Calculated properties

[PBEsol ΔSCF on r2SCAN+rVV10 geometries] (101)-oriented α-cristobalite SiO2 with a single-silanol surface concentration of 4.9 × 10¹⁴ cm⁻², C atom (in a molecule with no bond to the surface; bonded to 3 H and N; one of 3 alike) of intact adsorbed NMe3, adsorption density 0.61 nm⁻² (remark: its lab check passed, but had no case like this): C 1s core ionization energy (relative to the vacuum level of the surface with no adsorbate, calibrated using one experimental peak) = 291.55 eV